Calculated properties

crystal  functional  remark  ΔH_298K for the reaction [kJ/mol]  ΔG$_{rxn}$ at 298 K and 1 bar [kJ/mol]  ΔG$_{rxn}$ at 500 K and 1 bar [kJ/mol]  ΔG$_{rxn}$ at 700 K and 1 bar [kJ/mol]
the gas-phase reaction Y(iBu)3 → YH(iBu)2 + Me2C=CH2  ωB97M-V//PBE0-D3(BJ)  not checked against measurements  96.7  44  6  -34